Simulation summary

a-Sr₀.₈In₀.₂O₁.₁/4H-SiC interface / r2SCAN with hybrid band edges (remark: a learned potential made the glass) / VBO (hole barrier): 2.082 eV
W substituting for Ti at the TiSi(111)/Si(001) interface, incorporated dose: 1.12x10^14 at/cm2 / DFT (r2SCAN) (remark: an idealized interface; this method failed its lab check) / n-type Schottky barrier height: 0.33 eV / SBH for holes: 0.45 eV
film of cubic ScAl₃(111) on hexagonal MoS₂(0001) / r2SCAN+rVV10 with HSE06 band edges (remark: this method failed a lab check: a barrier's change between two metals on one substrate) / n-type barrier height: 0.55 eV / p-type barrier height: 0.89 eV
a-SiO₂/largely crystalline HfO₂ with a dipole layer of mixed oxide, 75% Ho plus 25% Ce / r2SCAN with HSE06's opening (remark: a learned potential made the glass; 4f levels left out) / calculated bandgap (slab calculation): 2.946 eV
interface of AlGaN (Al content 37.5%) with InAlN (In content 12.5%), strained to GaN (10−10) / HSE06+SOC (remark: this method failed a lab check: barrier for holes) / valence band offset (Al₀.₃₇₅Ga₀.₆₂₅N relative to In₀.₁₂₅Al₀.₈₇₅N): 0.168 eV
Mo0.25W0.75Se2 on MoSeS / r2SCAN+rVV10 / interlayer binding energy: 17.49 meV/Å^2 / vertical distance between the layers: 3.464 Å / interface dipole Δ: -0.067 eV
V₂C contact to AlGaSb₂(110) / r2SCAN with HSE06 band edges (remark: this method failed its lab check) / n-type barrier height: 0.35 eV / p-type barrier height: 0.50 eV
Cr3Ge on 3C-SiC(110) / r2SCAN with HSE06 band edges (remark: this method failed its lab check) / n-type barrier height: 0.87 eV / p-type barrier height: 1.35 eV